First-principles data

| formula | system | functional | remark | result |
|---|---|---|---|---|
| fluorinated wurtzite ZnO(10-10), with 11.9 F per nm² | ligand transfer F* + In(CH3)3 → CH3* + InF(CH3)2, which hands CH3 to a top Zn atom (originally bonded to 4 F and 1 O), 1.34 nm² cell | r²SCAN+rVV10 | not checked against measurements; the surface is metastable, as it has a lower form | energy of the deepest minimum found relative to the separated reactants -2.10 eV; reaction energy from the most strongly bound state found to the separated products 2.36 eV |
| HfF4(100) | ligand transfer F* + BBr3 → Br* + BFBr2, which hands Br to a top Hf atom (originally bonded to 6 F), 1.52 nm² cell | ωB97M-V//r²SCAN+rVV10 | not checked against measurements | energy of the deepest minimum found relative to the separated reactants -1.23 eV; reaction energy from the most strongly bound state found to the separated products 0.75 eV |
| amorphous HfOF<sub>2</sub> | ligand transfer F* + Al(CH3)3 → CH3* + AlF(CH3)2, which hands CH3 to a top Hf atom (originally bonded to 6 F), 1.39 nm² supercell | HSE06-D3(BJ)//r²SCAN+rVV10 | not checked against measurements; one site of one small amorphous model | energy of the deepest minimum found relative to the separated reactants -2.07 eV; reaction energy from the most strongly bound state found to the separated products 2.29 eV |
| AlF<sub>3</sub>/α-AlF<sub>3</sub>(01-12) with one AlF<sub>3</sub> unit added | ligand transfer F* + Al(NMe2)3 → NMe2* + AlF(NMe2)2, which hands NMe2 to the added Al atom (originally bonded to 5 F), 1.92 nm² supercell | rev-vdW-DF2//r²SCAN+rVV10 | not checked against measurements | energy of the deepest minimum found relative to the separated reactants -2.65 eV |